Computed values

monoclinic AuAgBr4 (C2/m)
functional: r2SCAN+D3(BJ)
energy of formation: -0.43 eV per atom

tetragonal InSrBa2O (P4/mmm)
functional: DFT-r2SCAN
lattice constant a: 5.568 Å
lattice constant c: 5.111 Å
density: 5.167 g/cm³
mean distance to the nearest neighbour: 2.892 Å